First-principles data

Task: estimate the HSE06 result for monoclinic Ni6CoFe2Mn (space group P2_1/m, monoclinic).
Answer: density of states within about 0.4 eV of the Fermi level 0.221 states/eV per atom, spin polarisation near the Fermi level -11.93 % and largest spin moment on one atom 3.912 μB